Calculated properties

Formula	Symmetry	System	Theory	Volume [Å³/atom]
Al3Cu2Ag	Fmm2	+0.8% (001) biaxial strain	PET-OMat-S (machine-learned potential)	15
In3As2Sb	I-4m2	-	SevenNet-0 (machine-learned potential)	32